First-principles data

CH3F* → CH3* + F* on Mo(321) was studied in r2SCAN+rVV10//rev-vdW-DF2 (remark: not checked against measurements), where its reaction energy (each species adsorbed separately) equals -3.19 eV.
The reaction O-H* + Zr(NMe2)4 → O-Zr(NMe2)3* + HNMe2 (Zr(NMe2)4 = tetrakis(dimethylamido)zirconium) at a full inhibitor layer of acetic acid (bound by AcOH + OH* → C2H3O2* + H2O; 3.4 per nm²), less one molecule per cell, on a-SiO2 (4.1 OH/nm²) (lateral cell area: 1.45 nm²) was studied in r2SCAN+rVV10 (remark: not checked against measurements; one patch of a glass that a learned potential made; the slab has a lower form), where its reaction energy (from the separated reactants to the adsorbed products) equals -2.42 eV and its reaction energy (from the separated reactants to the separated products) equals -1.46 eV.
The reaction Ru(EtCp)2 → Ru(EtCp)* + EtCp* (Ru(EtCp)2 = bis(ethylcyclopentadienyl)ruthenium) at a full inhibitor layer of bis(dimethylamino)dimethylsilane (bound by SiMe2(NMe2)2 → SiC6H17N2* + ½ H2; 0.7 per nm²) on clean cobalt (0001) surface (lateral cell area: 1.47 nm²) was studied in optB88-vdW//r2SCAN+rVV10 (remark: not checked against measurements; the inhibitors move aside, over an unknown barrier), where its reaction energy (from the separated reactants to the adsorbed products) equals -2.15 eV.
Within optB88-vdW//rev-vdW-DF2, conversion of the ring species cyclo[CCHCHCHCH]* to cyclo[CCCHCHCH]* with release of H* onto Ru(10-11) (remark: not checked against measurements) is found to have a reaction energy (each species adsorbed separately) of -0.07 eV.